DFT results

r²SCAN predicts that the (001) surface of TiMgO3 [P-1] (10.1 Å slab) has an electron affinity of 3.4 eV.

MS0 predicts that the (110) surface of ZnBaO2 [Pna2_1] (9.6 Å slab) has an electron affinity of 1.0 eV.

HSE06 gives the (11-20) surface of Zn4CdS2Te3 [R3m] (8.3 Å slab) an electron affinity of 3.4 eV.

v2-sregTM predicts that a thin (110)-oriented layer of SnBeSb2 (~11 Å thick, indexed on the ordered crystal's axes, outermost Sb replaced by As) has an electron affinity of 4.7 eV.

r²SCAN predicts that the (010) surface of double perovskite PtNiLa2O6 (11.3 Å slab) has an electron affinity of 5.1 eV.

LDA gives a two-dimensional (2D) nanosheet of CaGe2P2 [R-3m] (thickness 1 layer) an electron affinity of 4.1 eV.

PBEsol gives a two-dimensional (2D) nanosheet of PtTeSe4 an electron affinity of 4.5 eV.

HISS predicts that the (11-20) surface of CuLi3Cl4 [R3m] (5.7 Å slab) has an electron affinity of 1.8 eV.

PBEsol gives the (010) surface of TiSi3C4 [Cm] (6.3 Å slab) an electron affinity of 3.8 eV.

PBEsol gives the (11-20) surface of LaCsTe2 [R3m] (7.0 Å slab) an electron affinity of 2.7 eV.

LDA gives the (001) surface of Bi2O2Se [C2/c] (11.5 Å slab) an electron affinity of 4.8 eV.

PBEsol gives a two-dimensional (2D) nanosheet of Pd2GeO6 [C2/m] (thickness 1 layer) an electron affinity of 6.3 eV.

r2SCAN+SOC gives the (100) surface of GaMgNO [Pca2_1] (8.4 Å slab) an electron affinity of 3.1 eV.

PBEsol gives the (100) surface of PbRb2O3 [Pnma] (9.1 Å slab) an electron affinity of 3.9 eV.

WC gives the (010) surface of BeRbCl3 [Cmc2_1] (13.7 Å slab) an electron affinity of 1.6 eV.

HSE06 predicts that a sheet of AuTlBr4 [C2/m] (3 layers) has an electron affinity of 5.7 eV.

PBEsol predicts that the (001) surface of TiCsTe2 [C2/c] (8.8 Å slab) has an electron affinity of 3.8 eV.

r2SCAN+D4 predicts that a two-dimensional (2D) nanosheet of AsP [P2_1/m] (4 monolayers) has an electron affinity of 4.4 eV.

HSEsol predicts that the (10-10) surface of Zn2MgF6 [P-31m] (4.4 Å slab) has an electron affinity of 2.8 eV.

r2SCAN+rVV10 predicts that the (110) surface of SrPdTe [I41md] (18.8 Å film) has an electron affinity of 3.2 eV.

r2SCAN+rVV10 gives the (100) surface of ZnHg2Cd2Se5 [I-4m2] (8.5 Å slab) an electron affinity of 4.5 eV.

r²SCAN predicts that the (110) surface of LiCsSeO4 [F-43m] (11.5 Å slab) has an electron affinity of 2.0 eV.

HSE06 predicts that a (110) film of Pb3S2I2 (about 12 Å thick (on the ordered crystal's own axes), with Ge for the outermost Pb) has an electron affinity of 3.7 eV.

r²SCAN predicts that the (100) surface of CaAg2SnS4 [I-42m] (15.3 Å film) has an electron affinity of 4.2 eV.